Calculated properties

TPSS gives CsOs2O6 (space group Fd-3m) a calculated band gap of 0.00 eV. In the lab, CsOs2O6 (Fd-3m) shows a band gap of 0 eV (β-pyrochlore, a metal, no gap).